Computed values

| crystal | case | theory | remark | result |
|---|---|---|---|---|
| tBuNH2 adsorbed on hydroxylated anatase TiO2(001), with 4.7 terminal OH per nm² | coverage 0.78 per nm², reacted: C4H12N (with H from the surface, unbound) | ωB97M-V//r2SCAN+rVV10 | not checked against measurements; the real surface's reconstruction is left out; other products may be lower | E_ads for reactive adsorption from the gas phase (negative if exothermic) -1.26 eV |
| Ru(0001), with a quarter layer of O in hcp hollows (2×2) | etch step *Ru + *OH + HCl(g) → *Ru-Cl + H2O(g) (HCl turning OH into H2O; once the site has reacted with 1 HCl), 1.01 nm² slab cell | r2SCAN+rVV10 | - | bond distance of the new Ru–Cl bond in the final state 2.47 Å |